Calculated properties

* rhombohedral aluminum oxide (space group R-3), nitrogen substitutional on oxygen, 1/24 substitution: PBE0@PBE calculated max. energy gap near E_F 4.029 eV, calculated energy gap between occupied and unoccupied states 3.745 eV, total magnetic moment per cell 1 Bohr magnetons, max. atomic spin moment m_s 0.262 Bohr magnetons [experimental value: undoped Al2O3 (phase not stated): band gap = 8.8 eV (approximate)]